First-principles data

r²SCAN+rVV10 gives the (10$\bar{1}$0) facet of hexagonal Rb$_{6}$HgSe$_{4}$ in P6$_{3}$mc (top layer 2 Rb, then Se, from the bulk band edges) a VBM depth below vacuum of 3.5 eV. r2SCAN gives the (11$\bar{2}$0) facet of trigonal MgZnO$_{2}$ in P3m1 (top layer MgZnO$_{2}$, then MgZnO$_{2}$, from the bulk band edges) a VBM depth below vacuum of 5.8 eV.